DFT results

r2SCAN+D3(BJ)-ATM predicts that AgRb2AsF6 (Fm-3m) has an atomic volume of 17.2 A^3/atom.

DFT-r2SCAN gives GaAlB2N4 (R3m) an a of 2.867 Å, a lattice constant c of 28.30 Å, a density ρ of 4.310 g/cc, an average distance from each atom to its closest neighbor of 1.663 Å, a shortest bond length from B to its first coordination sphere of 1.513 Å and a maximum distance from B to its first-shell neighbors of 1.523 Å.

DFT-HSE06 predicts that VNb3Si2C2 (P3m1) has a calculated band gap E_g of 0.00 eV.

HSE06+D3(BJ) predicts that AsTeCl (P63mc) has a calculated band gap E_g of 1.59 eV.

rev-vdW-DF2 predicts that WSTe (R3m) (at 1 GPa) (remark: without LO-TO splitting) has a highest Γ-point phonon frequency of 387 cm-1.

MACE-MPA-0 (machine-learned potential) predicts that Ni3Si (I4/mmm) has a relative energy E_rel (reference: Pm-3m structure) of 24.95 meV/atom.

HSE12s predicts that Ag2Zn intermetallic (I4/mmm) (+2.4% biaxial strain in the (100) plane) (remark: doubtful) has a strain-induced change in total energy of 3.011 meV/atom.

TM predicts that BaRh2Sb2 (I4/mmm) has a formation energy of -0.70 eV atom⁻¹.

PET-OMat-S (machine-learned potential) predicts that NbPt2Ni intermetallic (I-4m2) has an atomic volume of 14.9 A^3/atom.

LMBJ predicts that CdAlPSe (R3m) has a hole conductivity effective mass (directional harmonic mean) of 0.457 m0.

PBEsol+DMFT predicts that RuAl2 intermetallic (Fddd) has a largest long-lived d-shell local moment in the paramagnetic state of 0.022 μ_B and a max. instantaneous d moment of 1.401 μ_B.

EAM (force field) gives bcc Na (-2.25% biaxial strain in the (111) plane, other dimensions held) a strain-induced change in total energy of 2.359 meV/atom and a mean in-plane stress σ_∥ (positive = tensile) of -0.446 GPa.

DFT-PBEsol predicts that Zn2Mg3Se2Te3 (R3m) (+3% biaxial strain in the (10-10) plane) has an atomic volume of 29.3 A^3/atom.

DFT-r2SCAN predicts that Al3InPAs3 (Pmm2) (remark: without LO-TO splitting) has a highest Γ-point phonon frequency of 420 cm-1.

DFT-PBEsol gives lutetium aluminum gallium nitride (LuAl2GaN4) (Pmm2) a lowest zone-center optical phonon frequency (negative if imaginary) of 111.9 cm-1, a mean electronic dielectric constant ε_∞ of 5.764 and a directionally averaged long-wavelength refractive index of 2.401.

DFT-PBEsol predicts that Ce2Ru2Zn (Immm) has a lowest zone-center optical phonon frequency (negative if imaginary) of 60.21 cm-1.

LDA (VWN) predicts that AlCa2AsO6 (Fm-3m) has a m_e* of 0.34 m0.

PET-OMat-S (machine-learned potential) predicts that Sn2Ge3SiN8 (R3m) has an atomic volume of 11.1 A^3/atom.

Stillinger-Weber (force field) gives 8H-ZnS (P63mc) (-3.6% biaxial strain in the (10-10) plane) a lowest zone-center optical phonon frequency (negative if imaginary) of 42.50 cm-1.

r2SCAN+D3(BJ) gives spinel Ga2CuO4 a total magnetic moment per atom of 0.14 μB per atom.

DFT (LDA) gives CsIF6 (R-3) (-1% biaxial strain in the (10-10) plane) a strain-induced change in total energy of 0.578 meV/atom and a mean in-plane stress σ_∥ (positive = tensile) of -0.578 GPa.

MACE-MPA-0 (machine-learned potential) predicts that SnPb4Se2Te3 (R3m) (-3% biaxial strain in the (0001) plane) has a strain-induced change in total energy of 10.21 meV/atom and a mean in-plane stress σ_∥ (positive = tensile) of -1.668 GPa.

DFT-HSE06 gives Tl2AlH5 (P4/mmm) a bulk modulus B_0 of 24 GPa.

rev-vdW-DF2 predicts that AlGeS (R-3m) has an atomic volume of 22.4 A^3/atom.